Computed values

## Cr2Ni5Rh [Immm]
r²SCAN results
site-projected magnetic moment of Rh: 0.59 Bohr magnetons

## Ca8Pt2Ge [#8]
r²SCAN results
zz component of the Ge electric-field-gradient tensor in its principal axis system: 9.36 ×10²¹ V/m²
ηQ(Ge): 0.40
absolute value of the nuclear quadrupole coupling constant of germanium: 44.3 MHz
highest pure quadrupole resonance frequency of germanium: 7.29 MHz

## TiW2 [#139]
r²SCAN results
reflectivity (450 nm): 54 %
reflectivity (550 nm): 55 %
reflectivity (633 nm): 57 %
reflectivity (650 nm): 58 %

## C4H6B12Cs2I12N2 [#12]
r²SCAN+rVV10 results
enthalpy of formation: -0.35 eV per atom

## LaSeS [#14]
HSE06 results
theoretical E_gap: 0.32 eV

## Ba2RhH5 [#107]
r²SCAN shifted to the HSE06 gap results
RI at 589 nm (polarization ⊥ c): 1.91
index of refraction along c at a wavelength of 589 nm: 2.33

## Ti5InGa2 [I4/mcm]
r²SCAN results
avg. Bader charge (Ti): 0.97 e
avg. Bader charge (In): -1.76 e
avg. Bader charge (Ga): -1.54 e

## ordered LaSb0.5As0.5 [#166]
r²SCAN+rVV10 results
minimum lanthanum–arsenic bond distance d_min: 3.12 Å
minimum lanthanum–antimony bond distance d_min: 3.24 Å

## Ru3RhAl4 [#139]
r²SCAN results
imaginary part of the interband dielectric function at 0.5 eV: 51
imaginary part of the interband dielectric function at 0.75 eV: 12
imaginary part of the interband dielectric function at 1 eV: 5.3
imaginary part of the interband dielectric function at 1.25 eV: 3.3
imaginary part of the interband dielectric function at 1.5 eV: 2.7
imaginary part of the interband dielectric function at 2 eV: 5.2

## ZrF [#166]
r²SCAN+rVV10 results
enthalpy of formation: -2.49 eV per atom

## SmPd2Ge [#62]
r²SCAN results
volume: 18.7 Å3/atom

## Sr3Au4Ga2 [#12]
r²SCAN results
imaginary part of the interband dielectric function at 0.5 eV: 70
imaginary part of the interband dielectric function at 0.75 eV: 59
imaginary part of the interband dielectric function at 1 eV: 37
imaginary part of the interband dielectric function at 1.25 eV: 22
imaginary part of the interband dielectric function at 1.5 eV: 18
imaginary part of the interband dielectric function at 2 eV: 13

## KPbYBr6 [#163]
r²SCAN+rVV10 results
average electron effective mass: 7.10 m_0

## PtAuZn6 [#166]
r²SCAN results
CIELAB lightness: 85
CIELAB a* (+ red, − green): -1
CIELAB b*: 4
C*ab: 4

## Ba4Bi2N [#139]
r²SCAN+rVV10 results
imaginary part of the interband dielectric function at 3 eV: 7.0
imaginary part of the interband dielectric function at 5 eV: 6.5

## Ti6Co2Rh [#71]
r²SCAN results
n(Ti 3d) per atom summed over filled states: 2.9
band center ε_3d − EF of occupied Ti states: -1.74 eV
n(Co 3d) per atom summed over filled states: 7.9
band center ε_3d − EF of occupied Co states: -2.28 eV
n(Rh 4d) per atom summed over filled states: 8.3
band center ε_4d − EF of occupied Rh states: -3.42 eV